DFT results

## Hf4AuCdC2 (P-6m2)
r2SCAN results
D(E) averaged from about 0.2 eV below to about 0.2 eV above E$_F$: 0.483 states/eV per atom

## Ta5Mn4Co (P4/mmm)
PBEsol results
volume per atom: 14 Å3/atom

## Ti5IrGa2 (I4/mmm)
MS-B86bl results
ΔE$_f$: -0.5 eV/atom

## C10H10Br2CdN6O2 (P-1), on the lattice of C10H10Cl2CdN6O2
LDA results
calculated E$_{gap}$: 1.9 eV

## Zn$_7$S$_5$Se$_2$ (C2/m, #12)
mBEEF results
calculated E$_{gap}$: 0.0 eV

## La$_4$Al$_2$O (I4/mmm, #139)
mBEEF results
volume per atom: 29 Å3/atom

## ZnSiO3 (R32)
LDA (VWN) results
remark: doubtful
hole effective mass m$_h$* harmonically averaged over directions: 1.275 m_0

## Zr5TaRu8Ga2 (P2/m), +0.8% biaxial strain in the (100) plane
PBEsol results
calculated E$_{gap}$: 0.0 eV